Crystal & System & Functional & Remark & 298 K reaction enthalpy [eV] \\
\hline
reaction Ir(acac)3(g) + 57/2 O3(g) → Ir(s) + 9 CO2(g) + 6 CO(g) + 57/2 O2(g) + 21/2 H2O(g) & acac: acetylacetonate & ωB97M-V with measured sublimation enthalpies & this method missed its lab check & -111.16 \\
reaction RuCp2(g) + SiCl4(g) + 7 H2(g) → RuSi(s) + 5 C2H4(g) + 4 HCl(g) & - & ωB97M-V with measured sublimation enthalpies and rev-vdW-DF2's formation energy of the solid & this method missed its lab check & 1.85 \\
reaction 3 IrCl(CO)3(g) + 13 SiH2I2(g) → Ir3Si5(s) + 13/2 SiI4(g) + 3/2 SiCl2(g) + 9 CO(g) + 13 H2(g) & - & ωB97M-V with measured sublimation enthalpies and rev-vdW-DF2's formation energy of the solid & this method missed its lab check & -2.25 \\
the reaction Rh(cod)Cp(g) + 35/2 H2(g) → Rh(s) + 13 CH4(g) & cod: 1,5-cyclooctadiene & CCSD(T) with measured sublimation enthalpies & - & -12.31 \\
the reaction Ru(cod)(CO)3(g) + 11 O2(g) → Ru(s) + 8 CO2(g) + 3 CO(g) + 6 H2O(g) & cod: 1,5-cyclooctadiene & ωB97M-V with measured sublimation enthalpies & this method missed its lab check & -46.57 \\
reaction MoCl5(g) → Mo(s) + 5/2 Cl2(g) & - & ωB97M(2) with measured sublimation enthalpies & the same calculation in ωB97M-V missed its lab check & 4.34 \\
MoSi2 deposition via MoCl4(g) + 3 SiH3N(CH3)2(g) → MoSi2(s) + SiCl4(g) + 3 CH3NCH2(g) + 6 H2(g) & - & CCSD(T) with measured sublimation enthalpies and rev-vdW-DF2's formation energy of the solid & - & -1.66 \\
reaction WCl5(g) + 9/2 SiH4(g) → WSi2(s) + 5/2 SiCl2(g) + 9 H2(g) & - & ωB97M-V with measured sublimation enthalpies and rev-vdW-DF2's formation energy of the solid & this method missed its lab check & -1.90 \\
reaction Ti(N(CH3)2)4(g) + 1/2 [AlI3]2(g) + 3/2 H2(g) → TiAl(s) + 2 HN(CH3)2(g) + 2 CH3NCH2(g) + 3 HI(g) & - & ωB97M-V with measured sublimation enthalpies and rev-vdW-DF2's formation energy of the solid & this method missed its lab check & 5.69 \\
reaction [RuCl2(CO)3]2(g) + 5 SiH4(g) → Ru2Si3(s) + 2 SiCl2(g) + 6 CO(g) + 10 H2(g) & - & ωB97M-V with measured sublimation enthalpies and rev-vdW-DF2's formation energy of the solid & this method missed its lab check & -0.26 \\
the reaction TaI5(g) + 2 SiCl4(g) + 13/2 H2(g) → TaSi2(s) + 8 HCl(g) + 5 HI(g) & - & CCSD(T) with measured sublimation enthalpies and rev-vdW-DF2's formation energy of the solid & - & 7.32 \\
reaction 15/4 [AlH(CH3)2]2(g) + TiI4(g) → Al3Ti(s) + 4 Al(CH3)2I(g) + 1/2 AlH2(CH3)(g) + 13/2 CH4(g) & - & CCSD(T) with measured sublimation enthalpies and rev-vdW-DF2's formation energy of the solid & - & -3.00 \\